Formula & Space group & Theory & DOS(E$_F$) [per eV per atom] \\
\hline
La2Rh3ZnGa4 & P-4m2 & r2SCAN & 0.70 \\
PaOBrCl & R3m, No. 160 & r²SCAN+rVV10 & 0.065 \\
YPtAl$_3$ & P2$_1$/m, No. 11 & r2SCAN & 0.36 \\
CoNi14Al & Amm2 & r2SCAN & 1.09 \\